Crystal  Symmetry  Case  Functional  Remark  Result
α-Al₂O₃  R-3c  gallium atom occupying an aluminum lattice site, charge +1, spin 1/2, about C1 symmetry, nucleus: Ga with 5 O at 1.83 to 2.04 Å, part of the defect, 2.4 Å from the atom with the most spin  r²SCAN on HSE06 geometries  -  C_Q(⁶⁹Ga) 23.0 MHz; site spin magnetisation (Voronoi-cell integration) 0.000 electrons
cyclo[CH(SiI3)CHCHCHCH] adsorbed on Si-terminated C54-TiSi2(111)  -  -  r²SCAN+rVV10//rev-vdW-DF2  the same calculation in rev-vdW-DF2 missed its lab check on binding energies  harmonic Gibbs free energy of adsorption at 10 Pa and 200 °C 0.60 eV; harmonic Gibbs free energy of adsorption at 10 Pa and 300 °C 0.92 eV; harmonic Gibbs free energy of adsorption at 10 Pa and 400 °C 1.24 eV
amorphous oxide with a metal composition of In:Ga:Zn = 2:1:1  -  O atom (bonded to 2 In and 1 Ga at 1.85 to 2.24 Å), undefected host, quenched structure no. 6  r²SCAN with semicore states  such values missed their lab check; a learned potential made the glass  nuclear quadrupole coupling constant C_Q of ¹⁷O 3.80 MHz
bare AlN(10-10)  -  F atom (in F4W; bonded to W; F-W 1.83 Å) of reacted WF6 (split into F4W (on Al and N) and 2 × F (on Al)), coverage 1.08 per nm²  r²SCAN ΔSCF on r²SCAN+rVV10 geometries  not checked against measurements; other products may be lower  F 1s binding energy minus that of F bonded to W in gaseous WF₆ -3.95 eV; initial-state contribution to the fluorine 1s chemical shift from fluorine bonded to tungsten in WF₆ vapour -2.20 eV; screening contribution to the F 1s binding energy shift with respect to F bound to W in gaseous WF₆ -1.75 eV
amorphous SiO₂ surface bearing 4.1 OH groups per nm²  -  reaction O-[C4H12NSi]* + Ta(NMe2)5 → O-Ta(NMe2)4* + [C4H12NSi]NMe2 (Ta(NMe2)5 = pentakis(dimethylamido)tantalum) at a full inhibitor layer of bis(dimethylamino)dimethylsilane (bound by SiMe2(NMe2)2 + H* → SiC4H12N* + C2H7N; 2.1 per nm²), less one molecule per cell,, A = 1.45 nm², P = 10 Pa  transition-state theory on ωB97M-V//r²SCAN+rVV10  not checked against measurements; from a constrained structure, not a true saddle; one patch of a glass that a learned potential made; the reference layer relaxed to a lower form; the slab has a lower form; with estimated vibrations  log10 of the net rate per site in s⁻¹ at 150 °C, ignoring competing reactions -10.2; log10 of the net rate per site in s⁻¹ at 250 °C, ignoring competing reactions -8.6; log10 of the net rate per site in s⁻¹ at 350 °C, ignoring competing reactions -7.4
clean W(110) surface  -  (cyclopentadienyl)tris(dimethylamido)hafnium adsorbed on a full inhibitor layer of thiophene (bound by thiophene → C4H4S*; 2.7 per nm²), 1.48 nm² supercell  rev-vdW-DF2//r²SCAN+rVV10  not checked against measurements  non-dissociative adsorption energy (negative if bound) -0.87 eV
GaN (wurtzite), Zn content 25% and Hf content 25% of cation sites  -  unstressed, disorder represented by a single Ga₂₄Zn₁₂Hf₁₂N₄₈ quasirandom cell  r²SCAN+rVV10  not checked against measurements  piezoelectrically stiffened longitudinal sound velocity along the c axis 5.81 km s⁻¹
amorphous Al₂O₃/amorphous Si₃N₄ heterostructure  -  Al atom (bonded to 3 O at 1.74 to 1.80 Å and 1 N at 1.88 Å; 1.4 Å into the amorphous Al2O3 from the interface) in a stack  r²SCAN ΔSCF on HSE06 geometries  atoms' shifts narrowly missed their lab check; one small model of the interface; the frozen core made Al's shifts 12% off in test molecules  ΔE_B(Al 2p) referenced to the average line position inside the a-Al₂O₃ layer 0.12 eV